Relaxed structures from a DFT study of the aqueous oxidation of the Si-H bond of Si(OSiH3)2(SiH3)-H (a cluster model of silicon's native oxide) by H2O2 with HF; 3 further explicit waters, its parts already together

They can include metastable forms and fragments. Learned potentials proposed many of the starting structures.

The reactants' complex (1 F, 19 H, 7 O and 4 Si atoms, singlet), relaxed in B3LYP-D4 in a continuum of water:
31
pbc="F F F"
Si -3.583 0.404 -0.303
O -2.044 1.021 -0.198
Si -0.902 1.848 -1.059
Si -0.167 3.656 0.237
O 0.359 0.803 -1.323
Si 0.587 -0.606 -2.193
H -1.486 2.211 -2.373
O 2.183 0.346 1.507
O 2.482 1.264 0.439
F 1.381 -3.661 0.233
O -0.485 -0.338 1.877
O 3.384 -1.866 0.655
O -0.704 -2.855 1.101
H -3.583 -0.91 0.378
H -3.951 0.253 -1.73
H -4.522 1.328 0.371
H 1.046 4.275 -0.357
H 0.127 3.197 1.617
H -1.257 4.665 0.282
H 1.992 -1.012 -1.99
H -0.341 -1.644 -1.694
H 0.318 -0.333 -3.624
H -0.973 -3.366 1.881
H 1.755 1.097 -0.204
H 2.682 -2.526 0.464
H -1.036 0.181 1.263
H 0.441 -0.042 1.711
H 2.647 -0.495 1.211
H 3.788 -1.677 -0.207
H -0.62 -1.901 1.409
H 0.484 -3.316 0.618

The products' complex (1 F, 19 H, 7 O and 4 Si atoms, singlet), relaxed in B3LYP-D4 in a continuum of water:
31
pbc="F F F"
Si 1.556 -2.749 -1.152
O 0.236 -1.772 -1.196
Si -0.923 -0.76 -0.685
Si -2.991 -1.419 -1.561
O -0.517 0.755 -1.204
Si -1.189 2.232 -1.566
H -1.251 0.054 1.419
O -0.923 -0.776 0.956
O 2.369 1.14 1.664
F 0.716 2.713 2.29
O 1.321 -1.181 2.498
O -1.672 1.501 2.04
O 2.331 1.138 -1.027
H 1.783 -3.234 0.23
H 2.741 -1.986 -1.613
H 1.318 -3.899 -2.055
H -3.004 -1.276 -3.041
H -4.084 -0.588 -0.993
H -3.242 -2.841 -1.212
H -2.663 2.136 -1.458
H -0.666 3.237 -0.615
H -0.799 2.59 -2.948
H 0.507 -1.158 1.942
H 1.471 1.999 2
H 1.396 0.92 -1.213
H -2.083 1.435 2.915
H 2.053 0.243 1.966
H -0.828 1.991 2.182
H 1.787 -1.989 2.235
H 2.403 1.101 0.669
H 2.846 0.443 -1.465

An intermediate (1 F, 19 H, 7 O and 4 Si atoms, singlet), relaxed in B3LYP-D4 in a continuum of water:
31
pbc="F F F"
Si 2.285 0.894 -2.717
O 1.246 -0.003 -1.793
Si 0.52 0.398 -0.167
Si 1.965 -1.108 0.937
O 1.077 1.969 -0.231
Si 0.629 3.505 0.123
H -0.833 0.097 -0.708
O -0.513 0.679 1.379
O 0.27 0.867 2.586
F 0.24 -2.117 -2.385
O -4.4 -0.663 1.08
O -1.977 -1.36 1.67
O -1.119 -3.058 -0.103
H 3.515 1.235 -1.961
H 2.653 0.057 -3.886
H 1.651 2.143 -3.205
H 1.376 -1.773 2.13
H 2.417 -2.19 0.019
H 3.199 -0.4 1.386
H -0.615 3.87 -0.6
H 0.393 3.665 1.582
H 1.727 4.408 -0.292
H -0.5 -3.698 0.283
H -0.67 -2.722 -0.908
H 0.178 1.824 2.745
H 0.698 -1.224 -2.195
H -4.445 -0.249 0.203
H -1.385 -0.501 1.598
H -2.932 -1.105 1.423
H -5.01 -1.417 1.033
H -1.641 -2.025 0.974
